Compound & Space group & Theory & Real part of the dielectric function at 633 nm & Absorptive part ε$_{2}$ of the complex permittivity for 633 nm light \\
\hline
KZnIn$_{6}$ & P4/mmm, No. 123 & r²SCAN & -7.8 & 19 \\
Ca2NiO3Br & P4/nmm & r²SCAN+U+rVV10 & 3.2 & 1.3 \\
Sc$_{5}$MgRh$_{6}$ & Immm, No. 71 & r²SCAN & -7.0 & 11 \\
Y5Ge2Bi2 & Cmce & r²SCAN+rVV10 & 6.5 & 16 \\
Ti$_{2}$Mn$_{2}$CoIrGe$_{2}$ & P$\bar{4}$m2, No. 115 & r²SCAN & 31 & 27 \\
SmNiAs & P$\bar{6}$m2, No. 187 & r²SCAN & -1.5 & 11 \\
Nb$_{5}$GaSn$_{2}$ & I4/mcm, No. 140 & r²SCAN & 2.9 & 22 \\
CaC$_{12}$ & P6/mmm, No. 191 & r²SCAN+rVV10 & -3.8 & 0.66 \\
V5CrRu2 & I4/mmm & r²SCAN & 7.0 & 32 \\
FeCo$_{2}$Ir & P4/mmm, No. 123 & r²SCAN & -3.9 & 22 \\
MgIn4Bi & Cmcm & r²SCAN & -32 & 24 \\
Ba$_{2}$RhCu & P6$_{3}$/mmc, No. 194 & r²SCAN+rVV10 & 2.3 & 11 \\
Zr$_{3}$PdO & Cmcm, No. 63 & r²SCAN & -0.45 & 26 \\
LaScAg & P4/nmm & r²SCAN & -6.1 & 22 \\
Ti3CPN & P-3m1 & r²SCAN & -5.0 & 18 \\
PdPtCuAl & F$\bar{4}$3m, No. 216 & r²SCAN & -7.2 & 13 \\
LaPdO₃ & R3̄c & r²SCAN & 0.17 & 8.2 \\
Ti2Cr3Co & R-3m & r²SCAN & 1.2 & 33 \\
YNiSi$_{2}$ & R$\bar{3}$m, No. 166 & r²SCAN & 7.6 & 16 \\
BaPt2SnAs & P21/m & r²SCAN & -6.6 & 14 \\
SrMg$_{2}$CoGa & P4/mmm, No. 123 & r²SCAN & 3.4 & 20 \\
HfCuGe & I4/mmm, No. 139 & r²SCAN & 6.9 & 20 \\
Sc$_{4}$ZrRh$_{5}$ & P4/mmm, No. 123 & r²SCAN & -4.7 & 12 \\
Sr$_{2}$MnCrO$_{6}$ & P4/mmm, No. 123 & r²SCAN+U & 6.8 & 2.8 \\
LaMg$_{5}$Ni$_{2}$ & Immm, No. 71 & r²SCAN & -8.3 & 17 \\
Ag5Zn4Al & P4/mmm & r²SCAN & -6.6 & 14 \\
ZrCuAs$_{2}$ & P4/nmm, No. 129 & r²SCAN & 2.8 & 23 \\
Th2GeSe & R-3m & r²SCAN+rVV10 & 5.1 & 7.8 \\
Sc2TaB6 & P6/mmm & r²SCAN & 8.1 & 17 \\
W$_{2}$Cr & I4/mmm, No. 139 & r²SCAN & 1.0 & 29 \\
hcp Au & P6$_{3}$/mmc, No. 194 & r²SCAN & -8.4 & 3.0 \\
AgAu4Sb & Cmmm & r²SCAN & -12 & 24 \\